Computed values

amorphous indium zinc oxide with an atomic In:Zn ratio of 1:5, Zn atom (bonded to 4 O; 3.44 Å from the defect) at interstitial H (charge +1; as a hydroxyl; nearest metals Zn at 2.4 Å, Zn at 2.4 Å, Zn at 2.5 Å, In at 2.7 Å and Zn at 2.7 Å) / r2SCAN (remark: such values missed their lab check; a learned potential made the glass) / ⁶⁷Zn quadrupolar coupling constant C_Q: -14.9 MHz / η (EFG): 0.53
amorphous gallium zinc oxide with an atomic Ga:Zn ratio of 1:5, Zn atom (bonded to 4 O; 3.78 Å from the defect) at interstitial H (charge +1; as a hydroxyl; nearest metals Zn at 2.3 Å, Zn at 2.4 Å, Zn at 2.4 Å, Ga at 2.6 Å and Zn at 3.1 Å) / HSE06 on r²SCAN geometries (remark: such values missed their lab check; a learned potential made the glass; includes a lasting rearrangement of the glass) / ⁶⁷Zn quadrupolar coupling constant C_Q: 21.9 MHz
amorphous InGaZnO_x (In/Ga/Zn molar ratio 3/2/1), Zn atom (bonded to 4 O; 2.35 Å from the defect) at an O vacancy holding one H (charge -1; as H on metal; the missing O was bonded to 2 In, 1 Ga and 1 Zn; nearest metals Ga at 2.1 Å, In at 2.1 Å, Zn at 2.5 Å, In at 2.5 Å and In at 3.6 Å) / LAK on r²SCAN geometries (remark: such values missed their lab check; a learned potential made the glass; metals trap two of the electrons, and in HSE06 such forms are almost never as stable as charge +1; includes a lasting rearrangement of the glass; the sign means little, as η is near 1) / ⁶⁷Zn quadrupolar coupling constant C_Q: 17.4 MHz
amorphous InGaZnO_x (In/Ga/Zn molar ratio 2/1/3), Zn atom (bonded to 4 O at 1.90 to 1.99 Å), melt-quench model no. 7, without defects / HSE06 on r²SCAN geometries (remark: such values missed their lab check; a learned potential made the glass) / ⁶⁷Zn quadrupolar coupling constant C_Q: 18.4 MHz
amorphous In-Ga-Zn oxide (In:Ga:Zn = 5:1:3), Zn atom (bonded to 4 O; 3.25 Å from the defect) at an O vacancy (charge +2; the missing O was bonded to 2 In and 1 Ga; nearest metals In at 1.4 Å, In at 2.5 Å, Zn at 2.9 Å, Ga at 3.0 Å and Zn at 3.3 Å) / LAK on r²SCAN geometries (remark: such values missed their lab check; a learned potential made the glass; includes a lasting rearrangement of the glass) / ⁶⁷Zn quadrupolar coupling constant C_Q: 21.2 MHz
amorphous InGaZnO_x (In/Ga/Zn molar ratio 1/3/6), Zn atom (bonded to 5 O; to 4 O without the defect; 2.28 Å from the defect) at an O vacancy (charge +2; the missing O was bonded to 1 In and 3 Zn; nearest metals Zn at 2.2 Å, Zn at 2.2 Å, Zn at 2.3 Å, In at 2.4 Å and Zn at 3.0 Å) / HSE06 on r²SCAN geometries (remark: such values missed their lab check; a learned potential made the glass; includes a lasting rearrangement of the glass) / ⁶⁷Zn quadrupolar coupling constant C_Q: 13.3 MHz
amorphous gallium zinc oxide with an atomic Ga:Zn ratio of 1:2, Zn atom (bonded to 4 O; 3.66 Å from the defect) at an O vacancy (charge 0; the missing O was bonded to 1 Ga and 2 Zn; nearest metals Ga at 1.5 Å, Zn at 1.5 Å, Zn at 1.9 Å, Ga at 3.0 Å and Zn at 3.3 Å) / r2SCAN (remark: such values missed their lab check; a learned potential made the glass) / ⁶⁷Zn quadrupolar coupling constant C_Q: 21.6 MHz / η (EFG): 0.35
amorphous InGaZnO_x (In/Ga/Zn molar ratio 1/3/2), Zn atom (bonded to 4 O; 3.86 Å from the defect) at an O vacancy holding one H (charge -1; as H on metal; the missing O was bonded to 2 Ga and 1 Zn; nearest metals Ga at 1.5 Å, Ga at 1.6 Å, Zn at 2.0 Å, Ga at 3.5 Å and Zn at 3.5 Å) / LAK on r²SCAN geometries (remark: such values missed their lab check; a learned potential made the glass; metals trap two of the electrons, and in HSE06 such forms are almost never as stable as charge +1) / ⁶⁷Zn quadrupolar coupling constant C_Q: 23.0 MHz
amorphous indium zinc oxide with an atomic In:Zn ratio of 2:1, Zn atom (bonded to 5 O at 1.99 to 2.27 Å), melt-quench model no. 4, without defects / r2SCAN (remark: such values missed their lab check; a learned potential made the glass) / ⁶⁷Zn quadrupolar coupling constant C_Q: 14.2 MHz / η (EFG): 0.32
amorphous In-Zn oxide (In:Zn = 1:3), Zn atom (bonded to 5 O; 3.48 Å from the defect) at an O vacancy with one H 2.5 Å away (charge -1; as H on metal; the missing O was bonded to 1 In and 3 Zn; the metals nearest to the vacant site are Zn at 1.5 Å, Zn at 1.7 Å, In at 2.1 Å, Zn at 2.1 Å and Zn at 3.1 Å) / HSE06 on r²SCAN geometries (remark: such values missed their lab check; a learned potential made the glass; it may ionize in a larger cell; metals trap two of the electrons, and in HSE06 such forms are almost never as stable as charge +1; the sign means little, as η is near 1) / ⁶⁷Zn quadrupolar coupling constant C_Q: -14.5 MHz
amorphous InGaZnO_x (In/Ga/Zn molar ratio 5/1/6), Zn atom (bonded to 4 O; 4.00 Å from the defect) at an O vacancy (charge 0; the missing O was bonded to 4 Zn; nearest metals Zn at 1.5 Å, Zn at 1.6 Å, Zn at 1.7 Å, Zn at 2.9 Å and Zn at 3.2 Å) / r2SCAN (remark: such values missed their lab check; a learned potential made the glass; the sign means little, as η is near 1) / ⁶⁷Zn quadrupolar coupling constant C_Q: 21.7 MHz / η (EFG): 0.97
amorphous InGaZnO_x (In/Ga/Zn molar ratio 1/2/1), Zn atom (bonded to 4 O; 2.25 Å from the defect) at an O vacancy with one H 3.9 Å away (charge -1; as H on metal; the missing O was bonded to 1 In and 2 Ga; the metals nearest to the vacant site are In at 1.4 Å, Ga at 1.7 Å, Zn at 2.2 Å, Ga at 2.8 Å and Zn at 3.6 Å) / HSE06 on r²SCAN geometries (remark: such values missed their lab check; a learned potential made the glass; metals trap two of the electrons, and in HSE06 such forms are almost never as stable as charge +1) / ⁶⁷Zn quadrupolar coupling constant C_Q: -23.6 MHz
amorphous InGaZnO_x (In/Ga/Zn molar ratio 1/1/4), Zn atom (bonded to 4 O at 1.86 to 2.07 Å), melt-quench model no. 6, without defects / HSE06 on r²SCAN geometries (remark: such values missed their lab check; a learned potential made the glass) / ⁶⁷Zn quadrupolar coupling constant C_Q: 24.7 MHz
amorphous In-Zn oxide (In:Zn = 1:2), Zn atom (bonded to 4 O; 3.11 Å from the defect) at interstitial H (charge +1; as a hydroxyl; nearest metals Zn at 2.2 Å, In at 2.5 Å, In at 2.7 Å, Zn at 2.8 Å and Zn at 2.9 Å) / LAK on r²SCAN geometries (remark: such values missed their lab check; a learned potential made the glass) / ⁶⁷Zn quadrupolar coupling constant C_Q: -7.5 MHz
amorphous InGaZnO_x (In/Ga/Zn molar ratio 3/1/2), Zn atom (bonded to 5 O; 3.77 Å from the defect) at interstitial H (charge +1; as a hydroxyl; nearest metals Zn at 2.5 Å, In at 2.5 Å, In at 2.8 Å, In at 2.9 Å and Ga at 2.9 Å) / r2SCAN (remark: such values missed their lab check; a learned potential made the glass) / ⁶⁷Zn quadrupolar coupling constant C_Q: 27.4 MHz / η (EFG): 0.71
amorphous Ga-Zn oxide (Ga:Zn = 2:1), Zn atom (neighbours O at 1.92, 2.12, 2.23 and 2.32 Å; H at 1.66 Å; nearest metal Ga at 2.90 Å; 1.66 Å from the defect) at interstitial H (charge -1; as H on metal; nearest metals Zn at 1.7 Å, Ga at 1.7 Å, Ga at 3.2 Å, Ga at 3.3 Å and Ga at 3.4 Å) / r2SCAN (remark: such values missed their lab check; a learned potential made the glass; usually not the lowest form at this charge; includes a lasting rearrangement of the glass) / ⁶⁷Zn quadrupolar coupling constant C_Q: -22.2 MHz / η (EFG): 0.73
amorphous Ga-Zn oxide (Ga:Zn = 1:1), Zn atom (bonded to 5 O at 1.92 to 2.47 Å), defect-free, quenched sample 7 / HSE06 on r²SCAN geometries (remark: such values missed their lab check; a learned potential made the glass) / ⁶⁷Zn quadrupolar coupling constant C_Q: -29.8 MHz
amorphous InGaZnO_x (In/Ga/Zn molar ratio 2/1/2), Zn atom (bonded to 5 O at 2.01 to 2.40 Å), melt-quench model no. 5, without defects / HSE06 on r²SCAN geometries (remark: such values missed their lab check; a learned potential made the glass) / ⁶⁷Zn quadrupolar coupling constant C_Q: 17.1 MHz
amorphous In-Ga-Zn oxide (In:Ga:Zn = 1:4:1), Zn atom (neighbours O at 1.88, 1.89, 2.06 and 2.49 Å; nearest metal Ga at 2.92 Å; 2.95 Å from the defect) at interstitial H (charge +1; as a hydroxyl; nearest metals Ga at 2.3 Å, Ga at 2.6 Å, In at 2.7 Å, Zn at 3.0 Å and Ga at 3.2 Å) / r2SCAN (remark: such values missed their lab check; a learned potential made the glass; the sign means little, as η is near 1) / ⁶⁷Zn quadrupolar coupling constant C_Q: 43.9 MHz / η (EFG): 0.94
reduced-density amorphous InGaZnO₄ (ρ = 4.75 g cm⁻³), Zn atom (bonded to 4 O; 2.56 Å from the defect) at an O vacancy with one H 4.1 Å away (charge +1; as H on metal; the missing O was bonded to 2 Ga and 1 Zn; the metals nearest to the vacant site are Zn at 2.0 Å, Ga at 2.5 Å, Ga at 3.3 Å, In at 3.6 Å and In at 3.7 Å) / LAK on r²SCAN geometries (remark: such values missed their lab check; a learned potential made the glass; includes a lasting rearrangement of the glass) / ⁶⁷Zn quadrupolar coupling constant C_Q: 29.8 MHz
amorphous indium zinc oxide with an atomic In:Zn ratio of 1:1, Zn atom (bonded to 4 O; 3.57 Å from the defect) at an O vacancy (charge +2; the missing O was bonded to 2 In and 2 Zn; nearest metals Zn at 2.4 Å, In at 2.5 Å, Zn at 2.7 Å, In at 2.8 Å and Zn at 2.9 Å) / LAK on r²SCAN geometries (remark: such values missed their lab check; a learned potential made the glass) / ⁶⁷Zn quadrupolar coupling constant C_Q: -24.3 MHz
amorphous InGaZnO_x (In/Ga/Zn molar ratio 3/1/1), Zn atom (neighbours O at 1.94, 1.97, 2.05 and 2.49 Å; H at 1.73 Å; nearest metal Ga at 2.87 Å; 1.73 Å from the defect) at an O vacancy holding two H (charge 0; as two H on metals; the missing O was bonded to 2 In and 1 Ga; nearest metals In at 1.8 Å, Ga at 2.0 Å, In at 2.9 Å, Zn at 3.1 Å and In at 3.3 Å) / HSE06 on r²SCAN geometries (remark: such values missed their lab check; a learned potential made the glass; includes a lasting rearrangement of the glass) / ⁶⁷Zn quadrupolar coupling constant C_Q: 11.4 MHz / η (EFG): 0.35
amorphous InGaZnO_x (In/Ga/Zn molar ratio 1/1/2), Zn atom (bonded to 4 O at 1.92 to 2.10 Å), melt-quench model no. 7, without defects / r2SCAN (remark: such values missed their lab check; a learned potential made the glass) / ⁶⁷Zn quadrupolar coupling constant C_Q: 19.2 MHz / η (EFG): 0.72